Simulation summary

When KY3F10-type KYb$_{3}$F$_{10}$ is calculated with HSE06, the high-frequency dielectric constant is 2.32, the n is 1.52, the Δn is 0.000, the electronic zero-frequency reflectivity R(0) is 0.043 and the electronic polarizability α$_{e}$ is 13.5 Å³ per formula unit.
When monoclinic Ba3 Ca1 Sr2 Te6 (space group C2/m) (for T = 300 K) is calculated with r2SCAN+rVV10, the lattice thermal conductivity along the a axis is 4.8 W m⁻¹ K⁻¹, the κ$_{ph}$ ∥ b is 4.8 W m⁻¹ K⁻¹ and the κ$_{ph}$ ∥ c is 4.5 W m⁻¹ K⁻¹.
When orthorhombic O6 P2 Pd1 (space group Pmna) (for T = 600 K) is calculated with r²SCAN, the a-axis lattice thermal conductivity of a single 100 nm grain is 4.0 W m⁻¹ K⁻¹, the b-axis lattice thermal conductivity of a single 100 nm grain is 7.0 W m⁻¹ K⁻¹ and the c-axis lattice thermal conductivity of a single 100 nm grain is 4.5 W m⁻¹ K⁻¹.
We ran HSE06 with spin–orbit coupling on hole carriers in orthorhombic As4 Sr3 (space group Fdd2) and found that its thermoelectric power at 600 K and a carrier density of 1e+18 cm⁻³ is 686 uV/K, its thermoelectric power at 600 K and a carrier density of 1e+19 cm⁻³ is 488 uV/K, its thermoelectric power at 600 K and a carrier density of 1e+20 cm⁻³ is 291 uV/K and its thermoelectric power at 600 K and a carrier density of 1e+21 cm⁻³ is 111 uV/K.
When orthorhombic KF·2H$_{2}$O (space group Pmc2$_{1}$) is calculated with r2SCAN+rVV10 and r2SCAN, the electron Fröhlich parameter α$_{e}$ is 3.82, the polaron binding energy for electrons is 193 meV, the m*$_{pol}$ (electron) is 1.3 m₀, the hole polaron coupling constant (Froehlich alpha) is 12.8 and the average LO phonon energy is 48 meV.
When conduction-band electrons in tetragonal barium trisulfide (space group P$\bar{4}$2$_{1}$m) is calculated with HSE06 with spin–orbit coupling, the thermoelectric power at 600 K and a carrier density of 1e+18 cm⁻³ is -596 uV/K, the thermoelectric power at 600 K and a carrier density of 1e+19 cm⁻³ is -399 uV/K, the thermoelectric power at 600 K and a carrier density of 1e+20 cm⁻³ is -211 uV/K and the thermoelectric power at 600 K and a carrier density of 1e+21 cm⁻³ is -84 uV/K.
When monoclinic Ba1 O6 Se2 Zn1 (space group P2$_{1}$/c) (for T = 300 K) is calculated with r²SCAN, the cubic force at classical thermal amplitudes (% of harmonic) is 17, the % of heat-carrying phonon scattering from 4ph processes is 33 and the tunnelling contribution as a percentage of thermal conductivity is 46.
We ran r²SCAN on tetragonal In1 O8 P2 Y1 (space group I$\bar{4}$m2) (for T = 300 K) and found that its frequency below which phonons contribute 50% of κ$_{L}$ in 100 nm grains is 93 1/cm and its frequency below which phonons contribute 90% of κ$_{L}$ in 100 nm grains is 233 1/cm.